Computed values

With r2SCAN+rVV10, we obtain for Ba2SrWO6 (space group C2/m) a calculated energy band gap of 3.20 eV. With MS0, we obtain for CuNCO (space group Cmcm) a calculated energy band gap of 1.76 eV. With r²SCAN, we obtain for wurtzite-stannite Cu2CdSiS4 a calculated energy band gap of 1.45 eV. In the lab, Cu2CdSiS4 (Pmn21) shows a band gap of 2.45 eV (orthorhombic). With evGW0@r2SCAN, we obtain for ordered Ba0.5Sr0.5AgTeF (space group P4mm) a calculated energy band gap of 2.65 eV.